DFT-r2SCAN predicts that bismuth at the lead position (Bi$_{Pb}$) (site 1 of 5) in Pb$_5$S$_3$SeTe (R3m, rhombohedral) (1 in 20) (remark: doubtful: it includes the strain energy of another functional's geometry) has a substitution energy E$_{sub}$ of 1.26 eV.
DFT (LDA) gives oxygen at the nitrogen position (O$_{N}$) (site 1 of 6) in Ga$_5$InN$_6$ (P3m1, trigonal) (1 in 18) (remark: doubtful: it includes the strain energy of another functional's geometry) a substitution energy E$_{sub}$ of -0.91 eV.
DFT-PBE predicts that lanthanum at the zirconium position (La$_{Zr}$) in rutile-type zirconia (1 in 8) (remark: doubtful: it includes the strain energy of another functional's geometry) has a substitution energy E$_{sub}$ of 3.14 eV.
DFT (LDA) gives arsenic at the germanium position (As$_{Ge}$) in CGeSi$_2$ (P$\bar{4}$m2, tetragonal) (1 in 8) (remark: doubtful: it includes the strain energy of another functional's geometry) a substitution energy E$_{sub}$ of 0.11 eV.
DFT-r2SCAN predicts that aluminum at the nickel position (Al$_{Ni}$) (site 2 of 3) in Co$_4$Ni$_3$Si$_4$V (Pm, monoclinic) (1 in 6) (remark: doubtful: it includes the strain energy of another functional's geometry) has a substitution energy E$_{sub}$ of 0.50 eV.
SevenNet-0 (machine-learned potential) predicts that sulfur at the phosphorus position (S$_{P}$) (next to 1 Ga and 3 In) in As$_4$Ga$_3$In$_3$P$_2$ (Pm, monoclinic) (1 in 4) has a substitution energy E$_{sub}$ of -0.49 eV.
DFT-PBE predicts that tellurium at the chlorine position (Te$_{Cl}$) in ClMg$_2$P (R3m, rhombohedral) (1 in 7) has a substitution energy E$_{sub}$ of 1.10 eV.
DFT-PBEsol predicts that Ge substituting for Si (8-fold site) in LaMg4Si3 (P4/mmm) (1 in 12) has a substitution energy E$_{sub}$ of -0.39 eV.
PBEsol+D3 predicts that germanium at the gallium position (Ge$_{Ga}$) in GaInO$_3$ (R3c, rhombohedral) (1 in 8) (remark: doubtful: it includes the strain energy of another functional's geometry) has a substitution energy E$_{sub}$ of 1.38 eV.
PET-OMat-S (machine-learned potential) gives cadmium at the indium position (Cd$_{In}$) in GaInSb$_2$ (P3m1, trigonal) (1 in 9) a substitution energy E$_{sub}$ of 0.33 eV.
AM05 gives Sr substituting for Ba in Ba3N (P63/mcm) (1 in 18) (remark: doubtful: it includes the strain energy of another functional's geometry) a substitution energy E$_{sub}$ of 0.02 eV.
DFT-r2SCAN predicts that selenium at the chlorine position (Se$_{Cl}$) in a sheet of CdCl$_2$ (cadmium chloride) (1 in 24) has a substitution energy E$_{sub}$ of 2.68 eV.
SCAN predicts that carbon at the nitrogen position (C$_{N}$) (site 3 of 5) in InN$_4$Sc$_3$ (Pmmm, orthorhombic) (1 in 16) (remark: doubtful: it includes the strain energy of another functional's geometry) has a substitution energy E$_{sub}$ of 3.68 eV.
SevenNet-l3i5 (machine-learned potential) predicts that cadmium at the silver position (Cd$_{Ag}$) in AgAsSr (P6$_3$/mmc, hexagonal) (1 in 8) has a substitution energy E$_{sub}$ of 0.20 eV.
DFT-PBE predicts that silver at the mercury position (Ag$_{Hg}$) in HgKSb (P$\bar{6}$m2, hexagonal) (1 in 8) has a substitution energy E$_{sub}$ of 0.24 eV.
PET-OMat-S (machine-learned potential) gives tin at the gallium position (Sn$_{Ga}$) (site 1 of 3) in AlAs$_2$Ga (P1, triclinic) (1 in 6) a substitution energy E$_{sub}$ of 0.98 eV.
DFT-PBE predicts that antimony at the vanadium position (Sb$_{V}$) in HfO$_4$V (Pmn2$_1$, orthorhombic) (1 in 4) has a substitution energy E$_{sub}$ of 3.05 eV.
DFT-PBEsol predicts that vanadium at the titanium position in orthorhombic barium titanate (1 in 6) has a substitution energy E$_{sub}$ of 2.44 eV.
DFT-r2SCAN gives zinc at the lithium position (Zn$_{Li}$) in LiO$_6$SbSr$_3$ (R$\bar{3}$c, rhombohedral) (1 in 4) a substitution energy E$_{sub}$ of 3.89 eV.
WC predicts that Hg substituting for Al in RuAl2 (Fddd) (1 in 16) (remark: doubtful: it includes the strain energy of another functional's geometry) has a substitution energy E$_{sub}$ of 2.47 eV.
DFT-r2SCAN predicts that iron at the cobalt position (Fe$_{Co}$) in CoNi$_3$O$_4$ (Cmmm, orthorhombic) (1 in 4) (remark: doubtful: it includes the strain energy of another functional's geometry) has a substitution energy E$_{sub}$ of -1.18 eV.
PET-OMAD-S (machine-learned potential) gives Ag substituting for Au (site 1 of 3) in Au5CuSn6 (C2/m) (1 in 15) a substitution energy E$_{sub}$ of 0.44 eV.
MACE-MPA-0 (machine-learned potential) predicts that Hf substituting for Ti in Zr3TiN4 (Pm-3m) (1 in 4) has a substitution energy E$_{sub}$ of -0.47 eV.
SevenNet-0 (machine-learned potential) gives tellurium at the iodine position (Te$_{I}$) in Br$_3$Cs$_2$IPt (Amm2, orthorhombic) (1 in 4) a substitution energy E$_{sub}$ of 1.16 eV.
SevenNet-l3i5+D3(BJ) (machine-learned potential) gives F substituting for O (3-fold site) in MgZnGe2O6 (R3) (1 in 24) a substitution energy E$_{sub}$ of 0.26 eV.
WC predicts that Cl substituting for S (site 1 of 3) in Zn4S3Se (P3m1) (1 in 12) has a substitution energy E$_{sub}$ of 1.93 eV.
DFT-PBEsol predicts that cobalt at the nickel position (Co$_{Ni}$) in Al$_4$NiPt$_3$ (R3, rhombohedral) (1 in 4) has a substitution energy E$_{sub}$ of 0.62 eV.
SevenNet-l3i5 (machine-learned potential) predicts that arsenic at the silicon position (As$_{Si}$) (5-fold site) in CaIn$_2$Si$_2$ (P2, monoclinic) (1 in 12) has a substitution energy E$_{sub}$ of -1.22 eV.
DFT-PBEsol predicts that gallium at the silicon position (Ga$_{Si}$) in TiSiO$_4$ (titanium orthosilicate) (C2, monoclinic) (1 in 6) has a substitution energy E$_{sub}$ of 5.66 eV.
DFT-PBEsol gives bismuth at the germanium position (Bi$_{Ge}$) in MgGeP$_2$ (magnesium germanium phosphide) (I$\bar{4}$2d, tetragonal) (1 in 8) a substitution energy E$_{sub}$ of 1.60 eV.
PET-OMat-S (machine-learned potential) gives sulfur at the boron position (S$_{B}$) in BC$_2$N (Pmm2, orthorhombic) (1 in 8) a substitution energy E$_{sub}$ of 9.44 eV.
DFT-PBEsol predicts that selenium at the phosphorus position (Se$_{P}$) (site 5 of 5) in AsIn$_6$P$_5$ (P3m1, trigonal) (1 in 15) (remark: doubtful: it includes the strain energy of another functional's geometry) has a substitution energy E$_{sub}$ of 0.19 eV.